[r²SCAN on r²SCAN+rVV10 geometries] hydroxylated monoclinic HfO2(-111), with 2.3 terminal OH, 2.3 bridging OH and 2.3 H2O per nm², surface O atom (bonded to Hf, and to Ta of the adsorbate; accepting an H bond from O; 0.3 Å below the adsorbate-free surface's top heavy atom) beside the adsorbed product of the step O-H* + Ta(NMe2)5 → O-Ta(NMe2)4* + HNMe2, coverage 0.76 per nm² (remark: the product may have lower forms): Bader effective charge of oxygen in the ground state = -1.21 e, Bader charge on core-ionised O, counting the hole's positive charge = -0.76 e
[r²SCAN on r²SCAN+rVV10 geometries] clean m-ZrO2(-111), surface O atom (bonded to 2 Zr, and to C of the adsorbate; 0.1 Å above the adsorbate-free surface's top heavy atom) beside intact adsorbed CoCp(CO)2, coverage 0.75 per nm²: Bader effective charge of oxygen in the ground state = -1.29 e